Calculated properties

crystal	space group	system	method	remark	result
layered LiNbO2	-	(11-20)-plane biaxial strain: +1.6%	HSE06	-	calculated VBM–CBM gap 2.3 eV
CuAgAl2O4 (copper silver aluminum oxide)	I-4	-	r2SCAN	doubtful: the cell and its end members may not have kept one structure	energy relative to the composition-weighted average of AgAlO2 and CuAlO2 in their I-42d forms 26.81 meV/atom